Calculated properties

With GGA-PBEsol, we obtain for a single Cu adatom at an A-type step on Cu(111) with Ta in every other edge site (remark: the same calculation in r2SCAN+rVV10 missed its lab check on metal adatoms; the added element's arrangement is assumed) an E_ads(step foot) relative to the gas-phase atom (negative = exothermic) of -4.041 eV.
Calculations on electron-impact ion-pair formation from gas-phase MoCl(CO) producing MoCl⁻ and CO⁺ with CCSD(T)//ωB97X-D3(BJ) (remark: not checked against measurements; a ground state's spin is unsure) yield a minimum energy thermochemically required for the reaction at 0 K of 14.18 eV.
With r2SCAN-D4//ωB97X-D3(BJ), we obtain for gaseous InH2(tBu) (name: (tert-butyl)dihydridoindium) (remark: not checked against measurements) a vertical IE of 8.24 eV, an adiabatic IP of 7.27 eV, a vertical EA of 0.35 eV, an adiabatic electron affinity Eea of 0.72 eV and a vertical detachment energy (VDE) of the anion of 1.33 eV.
With r2SCAN-D4/SMD//B3LYP-D4, we obtain for the aqueous cleavage of the Si-O bond of Si(CH3)(OH)2-OSiH3 (a cluster model of a low-k organosilicate) by H2SO4 (3 further explicit waters, etchant at 1 mol/L, its parts already together, an alternative to the lowest path found, associative path) (remark: this method missed its lab check) a Δ‡G at 25 °C (greatest increase from the reactants or any preceding local minimum) of 78.7 kJ mol⁻¹.
With HSE, we obtain for Li2AgIn [F-43m] (r2SCAN structure) a ρ₀λ figure of merit in the constant-mean-free-path approximation of 9.73 ×10⁻¹⁶ Ω m².
Calculations on an extra Mo atom in hydrogenated amorphous silicon carbonitride (SiCN:H) with 39% H (charge +2, mean over cells' lowest sites) with r²SCAN (remark: this method missed its lab check; the glass is a bond-switching model) yield a distance between Mo and the closest atom of 1.85 angstrom.
Calculations on the reaction Si-N + H2 → Si-H + H-N of one molecule with one Si-N bond in Si44N62H26 supercell representing amorphous SiN:H with 20 at% H (at one 1.78 Å bond picked for a low product, with the attacked Si bonded to 4 N, and the leaving N to 3 Si at angles of 124° and 124° to the bond, with the molecule beside it, before it reacts) with r2SCAN+rVV10 (remark: the glass is a bond-switching model) yield a Bader charge on Si at the site of attack of 3.04 e, an AIM charge on the departing nitrogen atom of -2.28 e, a net atomic charge of the molecule's attacking H from Bader analysis of 0.02 e and a Bader charge q(H) of the transferred atom of -0.03 e.
Calculations on the reaction O-H* + Ru(dmbd)(CO)3 → O-Ru(CO)3(dmbd·H)* (Ru(dmbd)(CO)3 = tricarbonyl(2,3-dimethylbutadiene)ruthenium) on β-Si3N4(0001) with surface group densities of 6.0 nm⁻² (OH) and 6.0 nm⁻² (NH) (1.50 nm² cell) with optB88-vdW//r2SCAN+rVV10 (remark: not checked against measurements; the slab has a lower form) yield a ΔEr for forming the adsorbed products from the non-interacting reactants of -0.62 eV.
With LAK + Boltzmann transport with a constant mean free path, we obtain for IrSb [P63/mmc] (r2SCAN structure) (remark: the same calculation in r2SCAN missed its lab check; the lattice has imaginary phonons at 295 K in one or more functionals) a single-band carrier concentration at 295 K from the absolute value of the mean RH of 31.7 ×10²² cm⁻³ and a ratio of Hall mobility to mean free path (in nm) at 295 K of 0.196 cm²/Vs.
Calculations on the gas-phase dissociation Pt(OH) → Pt + OH with PBE0-D3(BJ)//ωB97X-D3(BJ) (remark: not checked against measurements; a ground state's spin is unsure) yield a ΔE_diss(0 K) of 2.96 eV.
Calculations on o-HfO2 (Pca2₁, polar) ((011) film at 0% biaxial strain) with GGA-PBEsol (remark: not checked against measurements) yield a lattice parameter a of 5.228 angstrom, a unit-cell dimension along the b axis of 5.018 angstrom and a lattice constant c of 5.041 angstrom.
With r2SCAN-D4/SMD//B3LYP-D4, we obtain for the reaction of HF with SiH(GeH3)2(SiH3) in water to give SiHF(GeH3)(SiH3) and GeH4 (undissociated molecules at 1 mol/L in pure water, no explicit solvent) (remark: checked against only a few measurements; the continuum hydrates HF too weakly) a free energy of reaction ΔGr (T = 25 °C) of -75.8 kJ mol⁻¹.
Calculations on an In atom (bonded to 6 O at 2.10 to 2.26 Å) in amorphous indium gallium oxide with an atomic In:Ga ratio of 1:1 (defect-free, quenched sample 1) with r2SCAN with semicore states (remark: such values missed their lab check, which had only other elements; a learned potential made the glass) yield an indium-115 quadrupolar coupling C_Q of 243 MHz.
With r2SCAN-D4//ωB97X-D3(BJ), we obtain for the gas-phase dissociation WCl5(NHMe) → WCl5 + NHMe (remark: not checked against measurements) a ΔE_diss(0 K) of 2.32 eV.
Calculations on gaseous Mo(iPrCp)H (name: hydrido(isopropylcyclopentadienyl)molybdenum) with ωB97X-D3(BJ) (remark: a ground state's spin is unsure) yield a Hirshfeld charge q(Mo) of 0.37 e, a Hirshfeld charge on the isopropylcyclopentadienyl ligand of -0.13 e, a Hirshfeld partial charge on the terminal hydrogen bound to the central molybdenum of -0.24 e, a Hirshfeld spin density on Mo of 1.78, a Hirshfeld spin population on the isopropylcyclopentadienyl ligand of 0.19 and a spin population (Hirshfeld) of the terminal hydrogen attached to the central molybdenum of 0.03.
With PBE0-D3(BJ), we obtain for the gas-phase reaction TiCp(NMe2)3 + HF → TiCpF(NMe2)2 + HNMe2 (remark: not checked against measurements) a reaction enthalpy at 298 K of -108.4 kJ mol⁻¹ and an entropy of reaction at 298 K and 1 bar of 32 J/(mol K).